Relaxed structures from a DFT study of Ru at the Σ9 (114)[1-10] symmetric tilt grain boundary in fcc Ir

They can include metastable forms and reference structures, such as a clean host or a free molecule. Learned potentials proposed many of the starting structures, and made any amorphous part.

A slab (Ir199Ru), relaxed in r2SCAN with the first 36 atoms held:
200
Lattice="10.8752 0 0 5.4376 11.5349 0 0 0 35.73" pbc="T T F"
Ir 2.04 4.224 15.573
Ir 4.759 4.224 15.573
Ir 7.477 4.224 15.573
Ir 10.196 4.224 15.573
Ir 6.118 8.422 16.151
Ir 8.837 8.422 16.151
Ir 11.555 8.422 16.151
Ir 14.274 8.422 16.151
Ir 2.04 1.862 16.715
Ir 4.759 1.862 16.715
Ir 7.477 1.862 16.715
Ir 10.196 1.862 16.715
Ir 4.759 6.303 17.214
Ir 7.477 6.303 17.214
Ir 10.196 6.303 17.214
Ir 12.915 6.303 17.214
Ir 4.759 9.906 17.844
Ir 7.477 9.906 17.844
Ir 10.196 9.906 17.844
Ir 12.915 9.906 17.844
Ir 3.399 4.138 17.882
Ir 6.118 4.138 17.882
Ir 8.837 4.138 17.882
Ir 11.555 4.138 17.882
Ir 0.68 0.536 18.513
Ir 3.399 0.536 18.513
Ir 6.118 0.536 18.513
Ir 8.837 0.536 18.513
Ir 6.118 7.629 19.012
Ir 8.837 7.629 19.012
Ir 11.555 7.629 19.012
Ir 14.274 7.629 19.012
Ir 2.04 2.655 19.575
Ir 4.759 2.655 19.575
Ir 7.477 2.655 19.575
Ir 10.196 2.655 19.575
Ir 3.4 1.842 6.499
Ir 6.119 1.842 6.499
Ir 8.838 1.842 6.499
Ir 11.557 1.842 6.499
Ir 7.479 11.047 7.015
Ir 10.198 11.046 7.015
Ir 12.917 11.046 7.016
Ir 15.636 11.047 7.016
Ir 2.041 4.011 7.608
Ir 4.76 4.011 7.608
Ir 7.479 4.01 7.608
Ir 10.198 4.011 7.608
Ir 6.119 8.862 7.997
Ir 8.838 8.862 7.997
Ir 11.557 8.862 7.997
Ir 14.275 8.862 7.997
Ir 2.04 1.547 8.662
Ir 4.759 1.547 8.662
Ir 7.478 1.547 8.662
Ir 10.197 1.547 8.662
Ir 3.401 6.059 8.78
Ir 6.12 6.059 8.78
Ir 8.839 6.059 8.78
Ir 11.558 6.059 8.78
Ir 7.479 10.556 9.517
Ir 10.197 10.555 9.517
Ir 12.916 10.556 9.517
Ir 15.635 10.556 9.517
Ir 3.4 3.507 9.859
Ir 6.119 3.507 9.859
Ir 8.837 3.507 9.859
Ir 11.556 3.507 9.859
Ir 4.758 7.958 10.163
Ir 7.477 7.958 10.163
Ir 10.196 7.958 10.163
Ir 12.915 7.958 10.163
Ir 0.681 0.902 10.874
Ir 3.4 0.902 10.874
Ir 6.119 0.902 10.874
Ir 8.838 0.902 10.874
Ir 4.758 5.462 11.094
Ir 7.477 5.462 11.094
Ir 10.196 5.462 11.094
Ir 12.915 5.462 11.094
Ir 6.118 9.915 11.723
Ir 8.837 9.915 11.723
Ir 11.556 9.915 11.723
Ir 14.275 9.915 11.723
Ir 2.04 2.855 12.108
Ir 4.759 2.855 12.108
Ir 7.478 2.855 12.108
Ir 10.197 2.855 12.108
Ir 6.119 7.39 12.469
Ir 8.837 7.39 12.468
Ir 11.556 7.39 12.469
Ir 14.275 7.39 12.468
Ir 2.041 0.29 13.167
Ir 4.759 0.29 13.167
Ir 7.478 0.29 13.167
Ir 10.197 0.29 13.168
Ir 3.399 4.801 13.339
Ir 6.118 4.8 13.339
Ir 8.837 4.8 13.339
Ir 11.555 4.8 13.339
Ir 4.759 9.323 14.005
Ir 7.478 9.323 14.005
Ir 10.197 9.323 14.005
Ir 12.915 9.323 14.005
Ir 3.4 2.228 14.401
Ir 6.118 2.228 14.401
Ir 8.837 2.228 14.401
Ir 11.556 2.228 14.401
Ir 4.759 6.699 14.641
Ir 7.478 6.699 14.641
Ir 10.196 6.699 14.641
Ir 12.915 6.699 14.641
Ir 6.117 11.208 15.566
Ir 8.836 11.207 15.565
Ir 11.555 11.208 15.566
Ir 14.274 11.207 15.565
Ir 4.758 5.439 20.164
Ir 7.477 5.439 20.164
Ir 10.195 5.439 20.161
Ir 12.914 5.439 20.16
Ir 6.117 9.987 20.153
Ir 8.836 9.987 20.153
Ir 11.555 9.987 20.154
Ir 14.274 9.987 20.153
Ir 0.68 0.929 21.084
Ir 3.4 0.93 21.084
Ir 6.118 0.93 21.085
Ir 8.836 0.929 21.084
Ir 4.759 7.995 21.328
Ir 7.478 7.995 21.328
Ir 10.197 7.993 21.327
Ir 12.915 7.993 21.326
Ir 3.4 3.554 21.722
Ir 6.118 3.554 21.723
Ir 8.837 3.553 21.722
Ir 11.556 3.551 21.726
Ir 7.478 10.566 22.386
Ir 10.196 10.566 22.387
Ir 12.915 10.566 22.387
Ir 15.633 10.566 22.386
Ir 3.401 6.054 22.553
Ir 6.119 6.056 22.561
Ir 8.836 6.054 22.553
Ir 11.556 6.055 22.562
Ir 2.04 1.622 23.256
Ir 4.76 1.62 23.259
Ir 7.477 1.62 23.258
Ir 10.197 1.622 23.256
Ir 6.119 8.623 23.621
Ir 8.839 8.622 23.619
Ir 11.556 8.621 23.619
Ir 14.273 8.622 23.619
Ir 2.04 4.147 24.006
Ir 4.758 4.146 24.004
Ir 7.479 4.146 24.004
Ir 10.198 4.147 24.006
Ir 6.118 11.225 24.632
Ir 8.834 11.23 24.628
Ir 11.556 11.225 24.631
Ir 14.278 11.23 24.628
Ir 4.758 6.67 24.853
Ir 7.48 6.67 24.853
Ir 10.202 6.671 24.858
Ir 12.911 6.671 24.858
Ir 3.398 2.188 25.565
Ir 6.118 2.187 25.566
Ir 8.837 2.188 25.565
Ir 11.555 2.183 25.563
Ir 4.755 9.27 25.868
Ir 7.482 9.27 25.868
Ir 10.205 9.262 25.876
Ir 12.908 9.262 25.875
Ir 3.398 4.79 26.208
Ir 6.119 4.787 26.208
Ir 8.841 4.79 26.208
Ir 11.557 4.798 26.211
Ir 2.043 0.287 26.945
Ir 4.762 0.285 26.939
Ir 7.478 0.285 26.939
Ir 10.197 0.287 26.945
Ir 6.119 7.312 27.064
Ir 8.85 7.313 27.064
Ru 11.556 7.322 27.067
Ir 14.263 7.313 27.064
Ir 2.039 3.094 27.724
Ir 4.758 3.098 27.728
Ir 7.48 3.098 27.728
Ir 10.199 3.094 27.724
Ir 6.12 9.773 28.116
Ir 8.841 9.774 28.118
Ir 11.557 9.758 28.122
Ir 14.273 9.774 28.118
Ir 3.396 5.281 28.709
Ir 6.12 5.278 28.711
Ir 8.844 5.281 28.709
Ir 11.558 5.3 28.7
Ir 4.763 7.607 29.223
Ir 7.476 7.607 29.223
Ir 10.207 7.612 29.221
Ir 12.907 7.614 29.221

A slab (Ir199Ru), relaxed in r2SCAN with the first 36 atoms held:
200
Lattice="10.8752 0 0 5.4376 11.5349 0 0 0 35.73" pbc="T T F"
Ir 2.04 4.224 15.573
Ir 4.759 4.224 15.573
Ir 7.477 4.224 15.573
Ir 10.196 4.224 15.573
Ir 6.118 8.422 16.151
Ir 8.837 8.422 16.151
Ir 11.555 8.422 16.151
Ir 14.274 8.422 16.151
Ir 2.04 1.862 16.715
Ir 4.759 1.862 16.715
Ir 7.477 1.862 16.715
Ir 10.196 1.862 16.715
Ir 4.759 6.303 17.214
Ir 7.477 6.303 17.214
Ir 10.196 6.303 17.214
Ir 12.915 6.303 17.214
Ir 4.759 9.906 17.844
Ir 7.477 9.906 17.844
Ir 10.196 9.906 17.844
Ir 12.915 9.906 17.844
Ir 3.399 4.138 17.882
Ir 6.118 4.138 17.882
Ir 8.837 4.138 17.882
Ir 11.555 4.138 17.882
Ir 0.68 0.536 18.513
Ir 3.399 0.536 18.513
Ir 6.118 0.536 18.513
Ir 8.837 0.536 18.513
Ir 6.118 7.629 19.012
Ir 8.837 7.629 19.012
Ir 11.555 7.629 19.012
Ir 14.274 7.629 19.012
Ir 2.04 2.655 19.575
Ir 4.759 2.655 19.575
Ir 7.477 2.655 19.575
Ir 10.196 2.655 19.575
Ir 3.4 1.841 6.499
Ir 6.119 1.842 6.5
Ir 8.838 1.842 6.5
Ir 11.556 1.842 6.499
Ir 7.479 11.047 7.016
Ir 10.198 11.046 7.016
Ir 12.916 11.047 7.016
Ir 15.635 11.047 7.016
Ir 2.041 4.01 7.608
Ir 4.76 4.01 7.608
Ir 7.478 4.01 7.608
Ir 10.197 4.01 7.608
Ir 6.119 8.862 7.997
Ir 8.838 8.862 7.997
Ir 11.556 8.862 7.997
Ir 14.275 8.862 7.997
Ir 2.04 1.547 8.662
Ir 4.759 1.547 8.662
Ir 7.478 1.547 8.662
Ir 10.196 1.547 8.662
Ir 3.401 6.059 8.78
Ir 6.12 6.059 8.78
Ir 8.838 6.059 8.78
Ir 11.557 6.059 8.78
Ir 7.478 10.555 9.517
Ir 10.197 10.555 9.517
Ir 12.916 10.556 9.517
Ir 15.635 10.555 9.517
Ir 3.399 3.507 9.859
Ir 6.118 3.507 9.859
Ir 8.837 3.507 9.859
Ir 11.556 3.507 9.859
Ir 4.758 7.958 10.163
Ir 7.477 7.958 10.163
Ir 10.196 7.958 10.163
Ir 12.915 7.958 10.163
Ir 0.681 0.902 10.874
Ir 3.4 0.902 10.874
Ir 6.119 0.902 10.874
Ir 8.837 0.902 10.874
Ir 4.758 5.462 11.094
Ir 7.477 5.462 11.094
Ir 10.196 5.462 11.094
Ir 12.915 5.462 11.094
Ir 6.118 9.915 11.723
Ir 8.837 9.915 11.723
Ir 11.556 9.915 11.723
Ir 14.275 9.915 11.723
Ir 2.04 2.855 12.109
Ir 4.759 2.855 12.109
Ir 7.478 2.855 12.109
Ir 10.197 2.855 12.109
Ir 6.118 7.39 12.468
Ir 8.837 7.39 12.468
Ir 11.556 7.39 12.469
Ir 14.275 7.39 12.469
Ir 2.04 0.29 13.168
Ir 4.759 0.29 13.168
Ir 7.478 0.289 13.168
Ir 10.197 0.29 13.168
Ir 3.399 4.801 13.339
Ir 6.118 4.801 13.339
Ir 8.837 4.801 13.339
Ir 11.555 4.801 13.339
Ir 4.759 9.324 14.005
Ir 7.478 9.324 14.005
Ir 10.197 9.324 14.005
Ir 12.915 9.323 14.005
Ir 3.399 2.228 14.401
Ir 6.118 2.228 14.401
Ir 8.837 2.228 14.401
Ir 11.556 2.228 14.401
Ir 4.759 6.699 14.641
Ir 7.477 6.699 14.641
Ir 10.196 6.699 14.641
Ir 12.915 6.699 14.641
Ir 6.117 11.208 15.567
Ir 8.836 11.208 15.567
Ir 11.555 11.208 15.567
Ir 14.273 11.208 15.567
Ir 4.757 5.439 20.159
Ir 7.476 5.439 20.158
Ir 10.196 5.439 20.159
Ir 12.914 5.439 20.158
Ir 6.118 9.987 20.155
Ir 8.836 9.987 20.155
Ir 11.557 9.988 20.151
Ir 14.272 9.988 20.151
Ir 0.682 0.93 21.086
Ir 3.398 0.93 21.086
Ir 6.117 0.931 21.086
Ir 8.838 0.931 21.086
Ir 4.759 7.995 21.327
Ir 7.478 7.993 21.328
Ir 10.196 7.995 21.327
Ir 12.915 7.994 21.325
Ir 3.399 3.554 21.723
Ir 6.118 3.555 21.721
Ir 8.838 3.554 21.721
Ir 11.557 3.554 21.723
Ir 7.477 10.568 22.39
Ir 10.197 10.564 22.381
Ir 12.915 10.566 22.385
Ir 15.632 10.564 22.381
Ir 3.4 6.056 22.558
Ir 6.119 6.056 22.559
Ir 8.838 6.056 22.559
Ir 11.556 6.056 22.558
Ir 2.04 1.624 23.259
Ir 4.757 1.62 23.259
Ir 7.478 1.62 23.258
Ir 10.199 1.62 23.259
Ir 6.12 8.624 23.62
Ir 8.836 8.624 23.62
Ir 11.556 8.622 23.618
Ir 14.276 8.622 23.618
Ir 2.041 4.146 24.005
Ir 4.762 4.149 23.999
Ir 7.478 4.141 24.003
Ir 10.194 4.149 23.999
Ir 6.124 11.235 24.646
Ir 8.831 11.235 24.646
Ir 11.555 11.226 24.628
Ir 14.275 11.226 24.628
Ir 7.479 6.663 24.848
Ir 4.76 6.67 24.852
Ir 10.197 6.67 24.852
Ir 12.916 6.669 24.852
Ir 3.394 2.182 25.577
Ir 6.116 2.187 25.564
Ir 8.839 2.187 25.564
Ir 11.561 2.183 25.577
Ir 4.758 9.274 25.87
Ir 7.478 9.282 25.878
Ir 10.198 9.274 25.87
Ir 12.916 9.274 25.868
Ir 3.403 4.787 26.206
Ir 6.121 4.785 26.206
Ir 8.837 4.785 26.206
Ir 11.555 4.787 26.206
Ru 2.042 0.258 26.897
Ir 4.753 0.284 26.943
Ir 7.479 0.288 26.948
Ir 10.206 0.284 26.943
Ir 6.12 7.31 27.061
Ir 8.836 7.31 27.061
Ir 11.556 7.315 27.065
Ir 14.276 7.315 27.065
Ir 2.041 3.12 27.731
Ir 4.755 3.092 27.728
Ir 7.479 3.09 27.727
Ir 10.202 3.092 27.728
Ir 6.119 9.77 28.118
Ir 8.839 9.77 28.118
Ir 11.557 9.777 28.119
Ir 14.276 9.777 28.119
Ir 3.406 5.283 28.712
Ir 6.122 5.277 28.707
Ir 8.838 5.277 28.707
Ir 11.554 5.283 28.712
Ir 4.76 7.6 29.23
Ir 7.479 7.617 29.227
Ir 10.198 7.6 29.23
Ir 12.917 7.604 29.229
